Calculated properties

Fe₂CoNi₃B₆ [Amm2] (-2.25% biaxial strain in the (010) plane, other dimensions held) was studied in PBEsol, where its electronic density of states near the Fermi level (within about 0.4 eV) equals 0.486 states/eV per atom, its degree of spin polarisation around EF equals -12.34 %, its maximum local spin moment equals 0.855 μB, its strain energy Es equals 18.20 meV per atom and its half-trace of the in-plane stress tensor (compression negative) equals -17.28 GPa.
CoCuAl2 [Fm-3m] (on the lattice of RhCuAl2) was studied in LDA (VWN), where its electronic density of states near the Fermi level (within about 0.2 eV) equals 0.575 states/eV per atom, its average electron speed at the Fermi level equals 5.178 10⁵ m/s and its maximum local spin moment equals 0.000 μB.
InGaAsSb [P3m1] (+1.6% biaxial strain in the (10-10) plane) was studied in SevenNet-l3i5 (machine-learned potential), where its strain energy Es equals 3.159 meV per atom and its half-trace of the in-plane stress tensor (compression negative) equals 1.042 GPa.
CuPt-ordered Ga₀.₅Al₀.₅As was studied in LDA, where its Voigt–Reuss–Hill shear modulus equals 40.81 GPa, its isotropic Young's modulus in the Voigt–Reuss–Hill (VRH) scheme equals 102.1 GPa, its elastic stiffness constant C11 equals 128.0 GPa, its elastic stiffness constant C12 equals 41.07 GPa and its elastic stiffness constant C13 equals 31.45 GPa.
ordered In₀.₄Ga₀.₆N [R3m] was studied in SevenNet-l3i5 (machine-learned potential) (remark: without LO-TO splitting), where its highest-frequency Γ mode without LO–TO splitting equals 649 1/cm.
Within PBEsol, Mo₃Ru₆Co [P3m1] (-0.75% biaxial strain in the (0001) plane) is found to have a lattice parameter a of 2.689 Å, a cell length c of 21.67 Å, a crystallographic density Dx of 11.66 g cm⁻³, a nearest-neighbor distance averaged over all atoms of 2.616 Å, a shortest Co–neighbor distance in the first coordination shell of 2.517 Å and a distance from cobalt to the furthest atom in its first coordination sphere of 2.689 Å.
Within PBEsol, Sb₆C₅Se₅ [Cm] is found to have an avg. 1NN shell distance (Se site) of 2.719 Å.
Within LDA, TiMoTe₄ [P2₁/m] (remark: doubtful: it includes the strain energy of another functional's geometry) is found to have a ΔHf of -0.45 eV per atom.